Calculated properties

hybrid DFT (HSE06) predicts that N on As's site next to Se on As's site in zinc-blende GaAs [F-43m] (remark: the host may rearrange around N_As–Se_As(-1)) has a pair binding energy for $\mathrm{N_{As}}^{0}$ + $\mathrm{Se_{As}}^{+}$ + 2 e⁻ -> ($\mathrm{N_{As}}$-$\mathrm{Se_{As}}$)$^{-}$ (> 0 is attractive) of 0.06 eV. r2SCAN+rVV10 with HSE06 band edges gives $\mathrm{F_{O}}$ in C$_{16}$H$_{10}$Cl$_4$O$_6$Zn [P$\bar{1}$, No. 2] (Wyckoff 2i, x = 0.03, y = 0.97, z = 0.68, at equilibrium with the decomposition phases) (remark: further charges may be stable) a defect formation energy at mid-gap of 2.20 eV. hybrid DFT (HSE06) gives the (010) surface of ZnBeSe2 [Cm] (ending in ZnBeSe2 over ZnBeSe2, from the bulk band edges) an electron affinity χ of 2.76 eV. r2SCAN+rVV10 with HSE06 band edges gives O on Bi's site in Ba2MgBiSb [Cmc21] (in the growth that favours it most) a ΔE$_f$(q = +1) with the Fermi energy at the VBM of 1.64 eV, a ΔE$_f$(q = 0) with the Fermi energy at the VBM of 2.52 eV, a ΔE$_f$(q = -1) with the Fermi energy at the VBM of 3.83 eV, a ΔE$_f$(q = -2) with the Fermi energy at the VBM of 5.09 eV and a ΔE$_f$(q = -3) with the Fermi energy at the VBM of 6.94 eV. r2SCAN with HSE06 band edges gives $\mathrm{F_{O}}$ in Sr$_6$Y$_2$Ga$_4$O$_{15}$ [C2, No. 5] (multiplicity 4, Wyckoff letter c, fractional position 0.07, 0.64, 0.69) a 0–0 transition energy for hole capture starting from charge state -1 of 3.64 eV, a Franck-Condon shift d$_{FC}$ for capture of a hole by a center of charge -1 of 1.46 eV, an average phonon energy ⟨ħω⟩ for hole trapping at a defect of charge -1 of 48 meV, a classical barrier height E$_b$ for nonradiative h⁺ capture at q = -1 of 0.81 eV, a PL peak position for radiative hole capture by the -1 charge state of 2.18 eV and a spectral width of the emission at T = 300 K (h⁺ capture, initial q = -1) of 0.73 eV. DD-RSH-CAM gives $\mathrm{V_{O}}$ in theta-aluminum oxide [C2/m, No. 12] (4i Wyckoff site with reduced coordinates (0.16, 0, 0.61)) (remark: further charges may be stable) an E(2+/0) - E$_{VBM}$ of 5.03 eV and an E$_{CBM}$ - E(2+/0) of 3.67 eV. r2SCAN+rVV10 with HSE06 band edges predicts that $\mathrm{H_{i}}$ in TiSnO$_3$ [P2$_1$/m, No. 11] (remark: further charges may be stable) has a spectral width of the emission at T = 300 K (h⁺ capture, initial q = 0) of 0.59 eV. r2SCAN with HSE06 band edges gives $\mathrm{Hf_{i}}$ in Hf$_2$ON$_2$ [I4/mmm, No. 139] (remark: further charges may be stable) a number of unpaired electrons in the +4 charge state of 0.00, a number of unpaired electrons in the +3 charge state of 1 and a number of unpaired electrons in the +2 charge state of 0.00. DFT (r2SCAN) gives MnPdSi(20$\bar{2}$1) [P$\bar{6}$2m, No. 189] (outermost layer Pd, subsurface MnSi) an E$_{vac}$ − E$_F$ of 4.56 eV. DFT (r2SCAN) gives Ti$_4$GeSi$_3$(100) [P2$_1$/m, No. 11] (outermost layer 2 Ti, subsurface GeSi) a scalar surface stress ½ Tr f (positive if tensile) of 1.4 N/m. DFT (r2SCAN) gives YBiO$_4$(021) [C2/c, No. 15] (outermost layer half a layer of O, subsurface O, half a layer of O and O, from the bulk band edges) an electron affinity χ of 5.35 eV. r2SCAN with HSE06 band edges gives O on N's site in CaCuN [P42/mmc] (in the growth that favours it most) (remark: further charges may be stable) a ΔE$_f$(q = +1) with the Fermi energy at the VBM of 0.80 eV and a ΔE$_f$(q = 0) with the Fermi energy at the VBM of 2.17 eV. DD-RSH-CAM predicts that $\mathrm{Zn_{i}}$ in B-tantala [C2/c, No. 15] (remark: further charges may be stable) has a 0–0 transition energy for hole capture starting from charge state +1 of 4.95 eV, a Franck-Condon shift d$_{FC}$ for capture of a hole by a center of charge +1 of 0.68 eV, an average phonon energy ⟨ħω⟩ for hole trapping at a defect of charge +1 of 91 meV, a lower bound on the Huang–Rhys factor S for hole capture in charge state +1 of 7.5, a classical barrier height E$_b$ for nonradiative h⁺ capture at q = +1 of 6.67 eV and a PL peak position for radiative hole capture by the +1 charge state of 4.26 eV. r2SCAN with HSE06 band edges predicts that $\mathrm{V_{N}}$ in La$_3$BO$_3$N$_2$ [Pnma, No. 62] (Wyckoff position 4c at (0.24, 0.25, 0.3), growth conditions giving the defect its lowest formation energy) (remark: further charges may be stable) has a defect formation energy at mid-gap of -0.23 eV. r2SCAN with HSE06 band edges gives O vacancy in TiSn9O20 [C2/m] (site 4i at 0.06 0 0.25) a number of unpaired electrons in the +2 charge state of 0.00, a number of unpaired electrons in the +1 charge state of 1 and a number of unpaired electrons in the 0 charge state of 0.00. hybrid DFT (HSE06) predicts that CaCuP$_2$O$_7$(001) [P2$_1$/c, No. 14] (outermost layer O, subsurface Ca, from the bulk band edges) has an ionization energy of 8.31 eV. r2SCAN+rVV10 with HSE06 band edges gives $\mathrm{As_{S}}$ in NbS$_4$ [C2/c, No. 15] (at (0.25, 0.44, 0.56), Wyckoff 8f, defect E$_{form}$ minimized over allowed chemical potentials) a ΔE$_f$(q = 0) with the Fermi energy at the VBM of 1.37 eV and a ΔE$_f$(q = -1) with the Fermi energy at the VBM of 2.10 eV. r2SCAN+rVV10 with HSE06 band edges predicts that $\mathrm{V_{Bi}}$ in Bi$_3$InSn$_2$Se$_8$ [C2/m, No. 12] (2a site, fractional coordinates 0, 0, 0, growth limit where the defect forms most readily) (remark: further charges may be stable) has a ΔE$_f$(q = 0) with the Fermi energy at the VBM of 2.01 eV, a ΔE$_f$(q = -1) with the Fermi energy at the VBM of 2.01 eV, a ΔE$_f$(q = -2) with the Fermi energy at the VBM of 2.02 eV and a ΔE$_f$(q = -3) with the Fermi energy at the VBM of 2.05 eV. DFT (r2SCAN) gives HfSe(0001) [P$\bar{6}$m2, No. 187] (outermost layer half a layer of Se, subsurface Hf) a surface formation energy of 1.47 J m-2. hybrid DFT (HSE06) predicts that a statistically disordered mixed crystal of Al$_{0.5}$Fe$_{0.5}$F$_3$ [R$\bar{3}$c, No. 167] has a theoretical band gap E$_g$ of 5.46 eV. r2SCAN+rVV10 with HSE06 band edges gives interstitial Se in MgZnSe2 [P-4m2] (in the growth that favours it most) (remark: further charges may be stable) a ΔE$_f$(q = -2) with the Fermi energy at the VBM of 7.22 eV. DFT (r2SCAN) gives Sr$_3$CaIr$_2$O$_9$(100) [P2$_1$/c, No. 14] (outermost layer half a layer of Ca, subsurface O and Sr) a surface formation energy of 1.29 J m-2. r2SCAN+rVV10 predicts that LaYTe$_3$(011) [Cmcm, No. 63] (outermost layer Te, subsurface Te and Te, from the bulk band edges) has an electron affinity χ of 5.10 eV. hybrid DFT (HSE06) gives $\mathrm{C_{O}}$-$\mathrm{Li_{i}}$ in monoclinic gallium(III) oxide (remark: the host may rearrange around C_O–Li_i(+4)) a pair binding energy for $\mathrm{C_{O}}^{3+}$ + $\mathrm{Li_{i}}^{+}$ -> ($\mathrm{C_{O}}$-$\mathrm{Li_{i}}$)$^{4+}$ (> 0 is attractive) of -0.90 eV. DFT (r2SCAN) gives a statistically disordered mixed crystal of Y$_{0.875}$Gd$_{0.125}$VO$_4$ [I4$_1$/amd, No. 141] a mean atomic volume of 13.4 Å³/atom. r2SCAN+rVV10 gives C$_8$H$_{10}$BaN$_2$O$_7$(11$\bar{1}$) [C2/c, No. 15] (outermost layer H$_2$O (out of CH$_4$O$_2$N), subsurface CH, C (out of CO), O (out of CO), H, BaCO, CH$_2$ON (out of CH$_4$O$_2$N) and CON, from the bulk band edges) an ionization energy of 6.13 eV. r2SCAN+U predicts that a statistically disordered mixed crystal of Cr$_{1.5}$V$_{0.5}$WO$_6$ [P4$_2$/mnm, No. 136] has a mean atomic volume of 10.5 Å³/atom. DFT (r2SCAN) gives AgInCr$_4$Se$_8$(110) [F$\bar{4}$3m, No. 216] (outermost layer half a layer of Se, subsurface AgInCr$_2$Se$_4$, from the bulk band edges) an ionization energy of 5.88 eV. r2SCAN+rVV10 predicts that wurtzite magnesium telluride(10$\bar{1}$0) (outermost layer MgTe, subsurface MgTe) has a surface formation energy of 0.43 J m-2. DFT (r2SCAN) predicts that the (100) surface of La5Si4 [P41212] (ending in Si over La, La and 2 La) has a surface formation energy of 1.03 J m-2. DFT (r2SCAN) gives the (110) surface of ZnScInS4 [Imma] (ending in half a plane of Zn over ScInS4, from the bulk band edges) an electron affinity χ of 4.72 eV. r2SCAN with HSE06 band edges gives $\mathrm{Te_{In}}$ in In$_2$TeO$_6$ (indium tellurate) [P321, No. 150] (Wyckoff position 3f (0.71, 0, 0.5), growth conditions most favorable for the defect) (remark: further charges may be stable) a defect formation energy at mid-gap of -0.96 eV.